{"formula": "α-cristobalite SiO2(101) with 4.9 single silanols per nm²", "case": "band of the O-H stretch of weakly hydrogen-bonded OH bonded to Si (the higher in wavenumber of 2 such; one mode per cell) at the reacting site after the step Hf-O-H* + AlMe3 → Hf-O-AlMe2* + CH4 (earlier: HfCl4 binds at O-H and loses Cl as HCl, then H2O replaces the grafted group's Cl with OH, releasing HCl (three times)), 1.6 nm² cell", "xc": "r2SCAN+rVV10", "remark": "such values missed their lab check in r2SCAN+rVV10; the product may have lower forms", "harmonic wavenumber [cm-1]": 3770, "harmonic wavenumber with D in place of H [cm-1]": 2746}
{"formula": "hydroxylated m-HfO2(-111) surface (OH coverage: 2.3 nm⁻² terminal, 2.3 nm⁻² bridging)", "case": "band of the bend of CH bonded to two C and Ru (mixed with the C-C stretch of CH bonded to two C and Ru; the 3rd highest in wavenumber of 4 such; 3 modes per cell) at the reacting site after the step O-H* + Ru(EtCp)(dmpd) → O-Ru(EtCp)* + Hdmpd (dmpd = 2,4-dimethylpentadienyl), 1.3 nm² surface cell", "xc": "rev-vdW-DF2", "remark": "such values missed their lab check in r2SCAN+rVV10; the product may have lower forms", "harmonic wavenumber (intensity-weighted mean) [cm-1]": 1006}